Computed values

MACE-MPA-0 (machine-learned potential) run on Ru7Ge3Si (space group P-6m2) finished: frequency of the lowest Γ-point optical mode (negative values denote imaginary frequencies) = 46.36 cm^-1
MACE-MPA-0 (machine-learned potential) run on RuLaNa2O6 (space group Fm-3m, #225) finished: frequency of the lowest Γ-point optical mode (negative values denote imaginary frequencies) = -137.7 cm^-1
PBEsol run on wurtzite LiBr finished: frequency of the lowest Γ-point optical mode (negative values denote imaginary frequencies) = 43.12 cm^-1, mean clamped-ion dielectric constant = 2.845, zero-frequency electronic refractive index (directional average) = 1.687, birefringence (ne − no) = 0.013; vs experiment: LiBr (Fm-3m): electronic permittivity = 3.2 (square of refractive index); LiBr (cubic, Fm-3m): refractive index = 1.781 (at 750 nm)
PBEsol run on RhCo2Ru2Al5 (space group P4/mmm) finished: frequency of the lowest Γ-point optical mode (negative values denote imaginary frequencies) = 85.61 cm^-1
MACE-MPA-0 (machine-learned potential) run on ZnMgAsH (space group R-3m, #166) finished: frequency of the lowest Γ-point optical mode (negative values denote imaginary frequencies) = -200.8 cm^-1
MACE-MPA-0 (machine-learned potential) run on ReCoAs2 (space group P6_3/mmc, #194) finished: frequency of the lowest Γ-point optical mode (negative values denote imaginary frequencies) = 73.49 cm^-1
PET-OMat-S (machine-learned potential) run on Pt9RuW2 (space group P4/mmm, #123) finished: frequency of the lowest Γ-point optical mode (negative values denote imaginary frequencies) = 56.27 cm^-1
PET-MAD-S 1.6 (machine-learned potential) run on HfFr2H6 (space group P-3m1, #164) finished: frequency of the lowest Γ-point optical mode (negative values denote imaginary frequencies) = -184.8 cm^-1
SevenNet-0 (machine-learned potential) run on NiTaTiGe5 (space group P4/mmm, #123) finished: frequency of the lowest Γ-point optical mode (negative values denote imaginary frequencies) = -65.28 cm^-1
MACE-MPA-0 (machine-learned potential) run on Al4CoFeO8 (space group F-43m, #216) (remark: not the ground state) finished: frequency of the lowest Γ-point optical mode (negative values denote imaginary frequencies) = 186.4 cm^-1
PET-OMat-S+D3(BJ) (machine-learned potential) run on CrCa2O3I (space group P4/nmm, #129) finished: frequency of the lowest Γ-point optical mode (negative values denote imaginary frequencies) = -64.28 cm^-1
PET-OMAD-S+D3(BJ) (machine-learned potential) run on SnHfSe4 (space group P-3m1, #164) finished: frequency of the lowest Γ-point optical mode (negative values denote imaginary frequencies) = 29.87 cm^-1
PET-OMAD-S (machine-learned potential) run on Sn2Ta2S6TeSe (space group Cm, #8) finished: frequency of the lowest Γ-point optical mode (negative values denote imaginary frequencies) = 36.95 cm^-1
PET-OMAD-S+D3(BJ) (machine-learned potential) run on Ba4SbTe2Br (space group I4/mmm) finished: frequency of the lowest Γ-point optical mode (negative values denote imaginary frequencies) = 38.08 cm^-1
MACE-MPA-0 (machine-learned potential) run on FeIr2Al3 (space group P4/mmm) finished: frequency of the lowest Γ-point optical mode (negative values denote imaginary frequencies) = 90.11 cm^-1
HSE06+D3 run on C3H12GaN (space group R3m, #160) (remark: doubtful: two programs disagree under rVV10) finished: frequency of the lowest Γ-point optical mode (negative values denote imaginary frequencies) = -34.47 cm^-1
PET-OMat-S (machine-learned potential) run on AlCoFe (space group P3m1, #156) finished: frequency of the lowest Γ-point optical mode (negative values denote imaginary frequencies) = 196.7 cm^-1
PET-OMat-S (machine-learned potential) run on AgMn2Sc3 (space group P4/mmm, #123) finished: frequency of the lowest Γ-point optical mode (negative values denote imaginary frequencies) = 79.32 cm^-1
SevenNet-l3i5 (machine-learned potential) run on RuCo2Ni2Si10 (space group R3m) finished: frequency of the lowest Γ-point optical mode (negative values denote imaginary frequencies) = 50.61 cm^-1
PET-OMat-S (machine-learned potential) run on NaCsTeSe (space group P3m1, #156) finished: frequency of the lowest Γ-point optical mode (negative values denote imaginary frequencies) = -29.23 cm^-1
PET-OMAD-S (machine-learned potential) run on In2AlSbAs2 (space group P-3m1) finished: frequency of the lowest Γ-point optical mode (negative values denote imaginary frequencies) = 61.67 cm^-1
PBEsol run on Ga2NiCoZr8 (space group P422, #89) finished: frequency of the lowest Γ-point optical mode (negative values denote imaginary frequencies) = 78.08 cm^-1
PET-OMat-S (machine-learned potential) run on Ni6Pt2LaCaB2 (space group P6/mmm, #191) finished: frequency of the lowest Γ-point optical mode (negative values denote imaginary frequencies) = 62.69 cm^-1
MACE-MPA-0 (machine-learned potential) run on Mn3V (space group Pm-3m, #221) finished: frequency of the lowest Γ-point optical mode (negative values denote imaginary frequencies) = 47.85 cm^-1